Calculations on BeB2O4 (R-3) with B3LYP yield a calculated least direct gap of 9.89 eV, a density of 3.14 g/cm³ and an energy above competing phases of 29 meV/atom.

Calculations on Ba2Ge (Pnma) with hybrid DFT (HSE06) yield a calculated least direct gap of 0.31 eV.

Calculations on (SF3)(BF4) (P213) with hybrid DFT (HSE06) yield a calculated least direct gap of 7.47 eV.

With hybrid DFT (HSE06), we obtain for BaIrF6 (#148) a calculated least direct gap of 2.24 eV.